NbRhGe (space group Pnma), (012) surface by r2SCAN => surface energy 2.20 J/m²
K₂VS₂F (space group #164) by r2SCAN => formation energy -1.86 eV per atom
Pt₄Cu₅Al (space group #2) by r2SCAN => volume 13.2 Å³ per atom
ZnBeTe2 (space group P-4m2) by Boltzmann equation in the hybrid HSE06 => share of the lattice thermal conductivity that is tunnelling between modes at 300 K by the Boltzmann equation in HSE06 0.00 %, ratio of the best direction's lattice thermal conductivity to the worst's at 300 K by the Boltzmann equation in HSE06 1.20, lattice thermal conductivity in its worst direction at 300 K by the Boltzmann equation in HSE06 18.03 W/(m K), mean width of the phonons, as a share of their frequency, at 300 K by the Boltzmann equation in HSE06 0.50 %, mean lattice thermal conductivity in HSE06 at 300 K 20.4 W/(m K)